According to HSE06, MgIn10O16 (R3m) has a calculated band-gap energy (incl. SOC) of 2.49 eV.